{"formula": "Cl segregated at the fcc Cu Σ5 (210)[001] symmetric tilt GB", "case": "1.17 solute atoms/nm²", "xc": "DFT (PBEsol)", "remark": "the same calculation in r2SCAN missed its lab check", "minimum segregation energy over all sites, relative to the most stable bulk Cu site (negative if bound) [eV]": -1.08}